compound	space group	theory	remark	formation energy [eV per atom]
GdAu2Pb	Fm-3m	DFT-PBEsol	-	-0.61
Cs4In4Po3Te	Cm	DFT-PBEsol	-	-0.57
Cu5InF8	C2/m	DFT-PBEsol	doubtful: it relaxed to a cell whose proportions differ from the given one's by over 8%	-1.26
Pb5HgS4Se2	P-6m2	DFT-r2SCAN	-	-0.46
Y4IrTe3	Cmmm	r2SCAN+rVV10	doubtful: it includes the strain energy of another functional's geometry	-1.43
Au4Li3	Immm	DFT-HSE06	-	-0.45
RuWO4	#65	BEEF-vdW	-	-1.52
Li2ZnGeS4	#40	SevenNet-l3i5+D3(BJ) (machine-learned potential)	-	-0.98
TiMoIrO9	#99	DFT (LDA)	doubtful: it includes the strain energy of another functional's geometry	-1.73
VW	Cmmm	MS-B86bl	-	-0.10
Mg4HfSiO8	#156	DFT-HSE06	-	-2.92
La12AlSn3	P4/mmm	BEEF-vdW	-	-0.40
LuAl2GaN4	#65	DFT-HSE06	-	-0.98
Sc2Ge2S7	#12	DFT-r2SCAN	-	-1.03
Sn6H16O4P2	#2	HSE06+D3(BJ)	doubtful: it includes the strain energy of another functional's geometry	-0.18
Hf2Ir2Co2ZnIn	#115	DFT-r2SCAN	-	-0.57